First-principles data

An O atom (bonded to 4 Zn; 3.11 Å from the defect) at an O vacancy holding one H (charge -1; as H on metal; the missing O was bonded to 1 Ga and 3 Zn; nearest metals Zn at 1.8 Å, Zn at 1.9 Å, Ga at 2.3 Å, Zn at 2.4 Å and Zn at 3.3 Å) in amorphous Ga-Zn oxide (Ga:Zn = 1:2) was studied in HSE06 on r2SCAN geometries (remark: such values missed their lab check; a learned potential made the glass; metals trap two of the electrons, and in HSE06 such forms are almost never as stable as charge +1; includes a lasting rearrangement of the glass), where its electric quadrupole coupling constant C_Q of the O-17 nucleus equals 2.94 MHz.
A C atom (bonded to 3 H and C; one of 3 alike) of intact adsorbed dicobalt hexacarbonyl tert-butylacetylene on bare Ru(0001) (coverage 0.63 per nm²) was studied in r2SCAN on r2SCAN+rVV10 geometries (remark: partly dissociated, with a bond stretched by over 18%), where its Bader atomic charge q(C) in the electronic ground state equals 0.03 e and its difference between the highest and lowest initial-state C 1s shifts of like atoms equals 0.18 eV.
Within r2SCAN+rVV10, a C atom (bonded to 3 H and Zn, and to Hf of the surface) of intact adsorbed ZnMe2 on hydroxylated monoclinic HfO2(-111), with 2.3 terminal OH and 2.3 bridging OH per nm² (coverage 0.76 per nm²) is found to have a length of the shortest carbon–hydrogen bond of 1.09 angstrom, a largest bond length d(C–H) of 1.10 angstrom, a d(C–Zn) of 2.04 angstrom, a length of the C-Hf bond to the substrate of 2.58 angstrom and a vertical position with respect to the top non-H surface atom prior to adsorption of 0.9 angstrom.
Vac_La in rhombohedral LaAlO₃ (R3̄c, no. 167) (total magnetic moment 2 μB for q = -1 and 1 μB for q = -2) was studied in DD-r2SCAN (remark: from an extrapolated curve; such values missed their lab check), where its reorganization energy in charge state -1, from the optimized geometry of charge state -2 equals 1.08 eV and its Huang-Rhys parameter for charge state -1, from the relaxed geometry of charge state -2 equals 36.
An O atom (bonded to 3 Ga; 3.45 Å from the defect) at an O vacancy (charge +2; the missing O was bonded to 2 Ga and 1 Zn; nearest metals Ga at 1.8 Å, Zn at 2.3 Å, Ga at 2.4 Å, Ga at 3.1 Å and Ga at 3.1 Å) in amorphous oxide of Ga and Zn in the atomic ratio 2:1 was studied in LAK on r2SCAN geometries (remark: such values missed their lab check; a learned potential made the glass), where its electric quadrupole coupling constant C_Q of the O-17 nucleus equals 5.14 MHz.
Within r2SCAN meta-GGA, interstitial Cl in amorphous InGaZnO4 of low density (4.75 g/cm³) (charge -1, as a chloride ion, with Cl bonded to Zn at 2.31 Å, Zn at 2.41 Å) (remark: a learned potential made the glass) is found to have a maximum harmonic wavenumber ν̃_max of the defect atoms, host held fixed of 241 cm-1 and a net atomic charge of that Cl from Bader analysis of -0.66 e.
the reactant complex of the gas-phase protolysis Ir(Me-amd)(CO)2 + HCOOH → Ir(HCOO)(CO)2 + HMe-amd (singlet; HMe-amd: N,N'-dimethylacetamidine, Me-amd: N,N'-dimethylacetamidinate) was studied in PW6B95-D3(BJ)//ωB97X-D3(BJ) (remark: not checked against measurements), where its enthalpy at 298 K with respect to the infinitely separated reactants equals -37.2 kJ mol⁻¹.
The reaction NH3(g) + C2H5* → NH2* + C2H6(g) (exchange with a surface group; the molecule's H atom bonds to the surface group's C atom, and the rest of the molecule stays on the surface) at a surface Al atom on AlN(101̄0), otherwise clean (H adsorbed on a neighboring N atom, simulation cell of 1.23 nm²) was studied in transition-state theory on HSE06-D3(BJ)//r2SCAN+rVV10 (remark: not checked against measurements), where its base-10 logarithm of the forward reaction rate (s⁻¹ per vacant site) for the gaseous reactant at 1 Torr and 1100 °C equals 4.0, its base-10 logarithm of the forward reaction rate (s⁻¹ per vacant site) for the gaseous reactant at 1 Torr and 1350 °C equals 3.8, its base-10 logarithm of the forward reaction rate (s⁻¹ per vacant site) for the gaseous reactant at 1 Torr and 1600 °C equals 3.8, its log10 surface reaction rate constant (s⁻¹, from the adsorbed state, 1100 °C) equals 7.4, its log10 surface reaction rate constant (s⁻¹, from the adsorbed state, 1350 °C) equals 8.3 and its log10 surface reaction rate constant (s⁻¹, from the adsorbed state, 1600 °C) equals 9.0.
Within PBEsol on rescaled r2SCAN geometries, a free-standing 0.59 nm diameter [111] nanowire of Mo3Si (Pm-3n) (16 atoms per repeat, as Mo12Si4) (remark: not checked against measurements) is found to have a formation energy per atom relative to the parent bulk crystal at 0 K of 1.947 eV per atom and an effective surface energy γ_eff at 0 K (excess energy per nominal area) of 3.20 J/m2.
HfO₂ in the tetragonal P42/nmc structure with La replacing 6.25% of the cations, charge-balanced by vacancies on 1.56% of the O sites (ε_xx = ε_yy = -2% referred to the polar phase's (001) plane, this phase's own lowest-energy orientation, one SQS realization, Hf₃₀La₂O₆₃) was studied in HSE06 on r2SCAN+rVV10 geometries (remark: not checked against measurements; the tetragonal cell is distorted, and is tetragonal only on average), where its shift of the highest occupied level from its position in the polar Pca2_1 film, using anion alignment equals 0.00 eV and its conduction band minimum relative to that of the polar Pca21 film (aligned at the anions) equals 0.76 eV.
Within r2SCAN meta-GGA, N_O in anatase TiO₂ (I4₁/amd, no. 141) (net magnetization 1 μB (q = +2), 0 μB (q = +1), metastable geometry for q = +2) (remark: one charge is never the lowest (negative U); the host also self-traps holes; such barriers missed their lab check, and real ones can be far lower) is found to have a non-radiative hole-capture barrier by Marcus theory, starting from charge state +1 of 0.06 eV.
Within HISS, a V_N–Cl complex near the Si(001)/Si₂N₂O interface (0.2 Å from interface 1 on the Si side) (remark: one site in one model; the same calculation in HSE06 missed its lab check) is found to have a thermodynamic transition level ε(+2/+1) relative to the Si valence band maximum of 0.43 eV and a thermodynamic transition level ε(+1/0) relative to the Si valence band maximum of 1.00 eV.
The Bi_Si–Siᵢ center in Si-I (net magnetization 0 μB (q = +1), 1 μB (q = 0), metastable geometry for q = 0) was studied in DD-r2SCAN (remark: such barriers missed their lab check, and real ones can be far lower), where its ΔE_b for e⁻ capture (Marcus), initial charge state +1 equals 0.10 eV and its non-radiative hole-capture barrier by Marcus theory, starting from charge state 0 equals 2.39 eV.
The In_Ga–Gaᵢ center in alpha-GaN (ground-state configuration in each charge state) was studied in DD-r2SCAN (remark: not checked against measurements), where its lowest principal value of the elastic dipole tensor for q = +1, E_F = E_VBM (positive = expansive) equals 23.3 eV, its middle eigenvalue of the elastic dipole tensor, charge state +1, E_F at the valence band maximum (positive for lattice expansion) equals 31.6 eV and its maximum principal elastic dipole, charge +1, E_F − E_VBM = 0 (positive for expansion) equals 47.6 eV.
Within rev-vdW-DF2, trimethylindium on clean Nb(110) (0.81 intact molecules per nm²) (remark: at best metastable, as a reacted form is lower in r2SCAN+rVV10) is found to have a shortest In-Nb bond length between adsorbate and surface of 2.89 angstrom.
Within RPBE on r2SCAN geometries, the recoil ejection of OSiF2(OH) from the surface of HF-dosed α-cristobalite SiO₂(101) (3.7 nm⁻² HF on a surface with 4.9 nm⁻² F) (outward momentum normal to the surface imparted to the entire OSiF₂(OH) moiety, attached via 1 O–Si bond with its O lying 2.60 Å beneath the topmost atom, 1.63 nm² simulation cell, 0 K) (remark: not checked against measurements) is found to have an E_removal (neutral OSiF₂(OH) to infinite separation, unrelaxed) of 5.90 eV.
Within HSE06 hybrid DFT, C on Al's site next to Ga on Al's site in α-Al2O3 (R-3c) (charge 0, spin 1/2, about C1 symmetry, nucleus: O with 1 C at 1.39 Å and 3 Al at 1.97 to 2.18 Å, 1.39 Å from the atom with the most spin) (remark: this charge is never the stable one) is found to have a ¹⁷O principal hyperfine coupling constant (smallest in magnitude) of 0.71 MHz, an oxygen-17 hyperfine interaction tensor eigenvalue with the middle absolute value of -2.22 MHz, a ¹⁷O HFC principal value A_ii (greatest in magnitude) of -42.0 MHz and a core spin-polarisation contribution to A_iso(¹⁷O) of 8.24 MHz.
An O vacancy (charge -1; spin moment 1 μB; 0.6 Å into the amorphous SiO2 from the interface; nearest its centre are Si at 1.4 Å, Hf at 1.9 Å and O at 2.1 Å) in a stack of monoclinic HfO₂(001) film on an amorphous SiO₂ substrate was studied in PBEsol on HSE06 geometries (remark: atoms' shifts narrowly missed their lab check; one small model of the interface), where its initial-state Si 2p XPS shift produced by the defect at a single atomic site 1.4 Å from its center equals -0.91 eV, its initial-state Hf 4f XPS shift produced by the defect at a single atomic site 1.9 Å from its center equals -0.93 eV, its initial-state O 1s XPS shift produced by the defect at a single atomic site 2.1 Å from its center equals -0.38 eV, its initial-state O 1s XPS shift produced by the defect at a single atomic site 2.6 Å from its center equals 0.14 eV, its defect-induced O 1s BE shift without final-state effects (mean of 2 atoms 2.7 Å from the defect center, lower signed value of the 2 site types there) equals -0.38 eV and its initial-state contribution to the defect-induced O 1s binding-energy shift ΔE_B of an individual atom 2.7 Å from the defect center (algebraically higher of 2 distinct shifts at that distance) equals -0.19 eV.
Within r2SCAN+rVV10 + harmonic transition-state theory on rescaled rev-vdW-DF2 geometries and vibrations, outward diffusion of N at the Si-terminated MnP-type RhSi(011) surface (axes b < a < c, the most weakly bound atom of an adsorbed layer of 5.1 N atoms/nm² (4 per cell), with the others left on the surface, from its most stable site up to 2.15 Å deep to that on the surface) (remark: not checked against measurements; the saddle leads to a state with another adatom moved) is found to have a base-10 logarithm of the rate constant in s⁻¹ at 200 °C of 1.1, a base-10 logarithm of the rate constant in s⁻¹ at 300 °C of 3.2 and a base-10 logarithm of the rate constant in s⁻¹ at 400 °C of 4.7.
H_P in cubic Ga₃AlP₄ (P4̄3m, no. 215) (ordered compound, μ_i set to the pure elements) was studied in rev-vdW-DF2 with HSE06 band edges (remark: not checked against measurements), where its formation energy with the Fermi level at midgap equals 3.06 eV and its favored charge state for the Fermi level at the gap center equals 0.00 e.
Within harmonic transition-state theory on rev-vdW-DF2, the reaction Ir(C2H4)2(Cp)* → Ir(C2H4)(Cp)* + C2H4* on Ir(111) precovered with 5.0 O per nm² (slab cell with a surface area of 1.61 nm²) (remark: this method missed its lab check on clean surfaces' barriers; any barrier to entering the layer is left out; may be too fast, as any rise to the separated fragments isn't counted) is found to have a log₁₀ of the reaction probability per gas-surface collision at 300 °C, without blocking by the layer of -5.3.
the Ga_As defect near the Al₂O₃-on-In₀.₅Ga₀.₅As(110) interface (depth 3.1 Å into In₀.₅Ga₀.₅As from interface 1 (top In₀.₅Ga₀.₅As(110)/Al₂O₃ interface), bonded to 2 Ga and 2 In) was studied in HSE06 hybrid DFT (remark: one site in one model; one charge is only metastable; this method missed its lab check; includes rebonding), where its configuration-coordinate difference ΔQ between the +2 and 0 charge states equals 16.2 amu^½ Å.
the reaction Cu(P(CH3)3)(Cp)* → Cu(cyclo[CCHCHCHCH])(P(CH3)3)* + H* on Al-terminated θ-CuAl2(001) precovered with 21.9 Cu per nm² (1.83 nm² cell) was studied in harmonic transition-state theory on RPBE//rev-vdW-DF2 (remark: the layer has a lower arrangement that the search missed; the surface itself rearranges; the layer is metastable; may be too fast, as any rise to the separated fragments isn't counted), where its log10 of the reactive uptake coefficient per gas-surface collision at T = 300 °C equals -11.1.
Within r2SCAN meta-GGA, the Cu-F complex (substitutional Cu and off-center substitutional F on two Mo sites) in cubic Mo (Im3̄m, no. 229) (108-site cell, d_pair = 3.29 Å, site-to-site distance 2.73 Å, 1 host neighbor in common, CN(F–Mo) = 5) is found to have a nearest F–Mo separation of 2.19 angstrom and an off-centre shift of fluorine relative to its lattice site of 1.04 angstrom.
Within HSE06 on r2SCAN+rVV10 geometries, Ga-Gd co-doped h-BN-like AlN (16.7% Ga, 16.7% Gd of cation sites), constrained to be planar (unstressed, disorder represented by a single Al₃₂Ga₈Gd₈N₄₈ quasirandom cell) (remark: not checked against measurements; 4f levels left out) is found to have an E_VBM − E_VBM(wurtzite), aligned at the anions of 0.85 eV and a LUMO level relative to the wurtzite phase's LUMO, aligned at the anions of -0.15 eV.
The band of the antisymmetric C-H stretch of CH3 bonded to C (12 modes per cell) at the reacting site after the step N-H* + Mo(NtBu)2(NMe2)2 → N-Mo(NtBu)2(NMe2)* + HNMe2 on β-Si3N4(0001) with 6.0 NH2 and 6.0 NH per nm² (1.5 nm² cell) was studied in r2SCAN+rVV10 (remark: not checked against measurements; the product may have lower forms), where its IR intensity per cell from the dynamic dipole normal to the surface equals 55 km/mol.
Chlorine displaced off-center from the platinum lattice site in orthorhombic PtSi (Pnma, no. 62) was studied in LAK + defect scattering theory (remark: not checked against measurements; the crystal distorts easily, so it may depend on the cell; another form may be the real one), where its direction-averaged residual resistivity per atomic percent in the dilute limit equals 62.1 μΩ cm per at.%.
Within rev-vdW-DF2//r2SCAN+rVV10, the reaction Mn(C2H5)* + Cl* + C2H6(g) → Mn(C2H5)2* + HCl(g) at a top Mn atom (originally bonded to 5 Cl) on (101̄4) MnCl₂ (1.58 nm² slab cell) (remark: not checked against measurements; a state may be metastable) is found to have a reaction energy ΔE for taking up the ligand of 2.52 eV.
Within r2SCAN meta-GGA, the (111) surface of Cu3Pt (Pm-3m) (L12 structure, 17.0 Å slab, relaxed in the 1×1 cell, cut between atomic planes 2.13 Å apart, with Cu and Pt outermost on both sides, for the Pt atom 2.11 Å below the outermost atom) is found to have an out-of-plane displacement Δz from the bulk site (positive outward) of 0.00 angstrom, a lateral atomic relaxation from the bulk-truncated position of 0.00 angstrom, a QTAIM atomic charge of -0.64 e and a nearest Pt–Cu separation of 2.603 angstrom.
A surface Co atom (bonded to 7 Si, and to Al of the adsorbate; 0.6 Å below the adsorbate-free surface's top heavy atom) beside intact adsorbed Al(NMe2)3 on CoSi₂(111) without adsorbates, its outer trilayer consisting of one Co plane between two Si planes (θ = 0.91 nm⁻²) was studied in RPBE ΔSCF on r2SCAN+rVV10 geometries (remark: its lab check passed, but had no case like this; its calibration, in a metal, may not carry over), where its Co 2p3/2 core-level binding energy (CLBE, Fermi-level reference, aligned to one measured peak) equals 778.63 eV.
Within HSE06 hybrid DFT, the Y_Zr–Y_Zr center in m-ZrO₂ (charge -1, spin 1/2, about C1 symmetry, nucleus: Zr with 7 O at 2.06 to 2.24 Å, 2.12 Å from the atom with the most spin) (remark: this charge is never the stable one; the isotropic part is numerically unsure by about 3 MHz; the isotropic part lacks core polarization) is found to have an A(⁹¹Zr) principal value (smallest in magnitude) of 11.2 MHz, an A(⁹¹Zr) principal value (middle in magnitude) of 12.3 MHz and a ⁹¹Zr principal hyperfine coupling constant of largest magnitude of 13.6 MHz.
An O atom (bonded to 1 In, 1 Ga and 2 Zn; 2.88 Å from the defect) at an O vacancy (charge +2; the missing O was bonded to 2 In and 2 Zn; nearest metals In at 2.3 Å, In at 2.6 Å, Zn at 2.7 Å, Zn at 3.0 Å and Zn at 3.1 Å) in amorphous In-Ga-Zn-O (In:Ga:Zn = 2:1:3) was studied in r2SCAN meta-GGA (remark: not checked against measurements; a learned potential made the glass; without the cell's charged background, about 0.2 eV higher per unit of positive charge; with the core hole its sign may differ), where its O 1s BE shift (initial state only) vs. mean O BE of the defect-free film equals 1.00 eV and its initial-state ΔBE(O 1s) vs. the same atom without the defect equals 0.23 eV.